Calculated properties

r2SCAN run on Ni₅CuAl₄ (P4/mmm) finished: formation energy from the elements = -0.5 eV/atom
r2SCAN run on ScZnAlGe2 (P3m1) finished: formation energy from the elements = -0.4 eV/atom
r2SCAN+U run on NpBrCl₂ (Cc) finished: formation energy from the elements = -2.2 eV/atom
r2SCAN run on La₂Ru₃IrGe₄ (P-4m2) finished: formation energy from the elements = -0.8 eV/atom
r2SCAN run on Y₃CoZn (C2/m) finished: formation energy from the elements = -0.1 eV/atom
r2SCAN+rVV10 run on KMg₂Cd₂As₃ (R-3m) finished: formation energy from the elements = -0.6 eV/atom
r2SCAN run on Hf₂In₄Ga (P4/mbm) finished: formation energy from the elements = -0.3 eV/atom
r2SCAN run on ScMn₃B₂ (P6/mmm) finished: formation energy from the elements = -0.4 eV/atom
r2SCAN run on Ti₂Ni₂SnSb (I-42d) finished: formation energy from the elements = -0.6 eV/atom
r2SCAN run on BaYPd₂As₂ (P-3m1) finished: formation energy from the elements = -1.2 eV/atom
r2SCAN run on Cu₄MnS₅ (I-4) finished: formation energy from the elements = -0.4 eV/atom
r2SCAN+U+rVV10 run on K₂AgVCl₆ (I4/m) finished: formation energy from the elements = -1.6 eV/atom
r2SCAN+rVV10 run on CaIn₂I₂Br₂ (C2/m) finished: formation energy from the elements = -1.2 eV/atom
r2SCAN run on Fr₂Li₂SiO₄ (P-1) finished: formation energy from the elements = -2.3 eV/atom
r2SCAN+rVV10 run on PtV2Se6 (C2/m) finished: formation energy from the elements = -0.6 eV/atom
r2SCAN+U run on Cr2ZrSbO8 (Cmmm) finished: formation energy from the elements = -2.4 eV/atom
r2SCAN run on RhPt₁₂Zn₃ (P4/mmm) finished: formation energy from the elements = -0.3 eV/atom
r2SCAN run on SrPb₂Br₆·5H₂O (C2/c) finished: formation energy from the elements = -1.2 eV/atom
r2SCAN run on PbZnP₂O₇ (P2₁/c) finished: formation energy from the elements = -2.2 eV/atom
r2SCAN run on LaRh₂Ga₂ (P4/nmm) finished: formation energy from the elements = -0.9 eV/atom
r2SCAN run on Rh₂TiS₄ (C2/m) finished: formation energy from the elements = -0.9 eV/atom
r2SCAN+rVV10 run on Rb₂KTlCl₄ (P2/m) finished: formation energy from the elements = -2.0 eV/atom
r2SCAN run on ScIr2Ga7 (I4/mmm) finished: formation energy from the elements = -0.5 eV/atom
r2SCAN+rVV10 run on Rb₂PbInCl₅ (Cmc2₁) finished: formation energy from the elements = -1.7 eV/atom
r2SCAN run on ordered Hf₀.₀₆₂₅Zr₀.₈₇₅Ti₀.₀₆₂₅ (Amm2) finished: formation energy from the elements = 0.1 eV/atom
r2SCAN run on BaUPO₂ (Cmcm) finished: formation energy from the elements = -2.7 eV/atom
r2SCAN run on Ni₆Cu₅Ge (Immm) finished: formation energy from the elements = 0.0 eV/atom
r2SCAN run on Na₄Cr₃VSe₈ (R-3m) finished: formation energy from the elements = -1.1 eV/atom
r2SCAN run on Cr₄GeC₂S (P-6m2) finished: formation energy from the elements = -0.2 eV/atom
r2SCAN run on Ti₃NiPt₂ (Cmmm) finished: formation energy from the elements = -0.8 eV/atom
r2SCAN+rVV10 run on C₂₈H₂₂CuF₁₂N₈OP₂ (C2) finished: formation energy from the elements = -0.6 eV/atom
r2SCAN+rVV10 run on K3IBrCl (P21/m) finished: formation energy from the elements = -2.0 eV/atom